Calculated properties

LDA gives the (110) facet of face-centered cubic Pd (slab thickness = 6.9 Å) a specific surface energy of 2.30 J/m^2. As measured, Pd (fcc, Fm-3m) has a mean surface energy of 2.1 J/m².
PBE predicts that the (001) surface of HfZr2N3 (space group Immm) (14.6 Å film) has a density of electronic states g(E) within roughly 0.2 eV on either side of the Fermi level of 0.402 states/eV per atom.
PBEsol predicts that the (110) surface of Hf6C5 (space group C2/m) (14.1 Å film) (remark: doubtful: it includes the strain energy of another functional's geometry) has a specific surface energy of 3.04 J/m^2.
TPSS gives monoclinic CaP3 (space group C2/m, no. 12) (remark: doubtful: it includes the strain energy of another functional's geometry) an E_form of -0.71 eV atom⁻¹.
PBEsol predicts that rhombohedral PbGe4C5 (space group R3m, no. 160) has a volume of 13.0 A^3/atom.
PBE predicts that BaSrHf2O6 (space group I-42m) has an average electron effective mass of 0.63 m0.
PBE+D3(BJ) gives a bismuth-on-tellurium substitution in trigonal Sn2S3Te (space group P3m1, no. 156) (1/4 substitution) a density of electronic states g(E) within roughly 0.4 eV on either side of the Fermi level of 0.269 states/eV per atom.
PBEsol gives the (110) facet of cubic TiCo (space group Pm-3m, no. 221) (slab thickness = 16.6 Å) a specific surface energy of 1.97 J/m^2.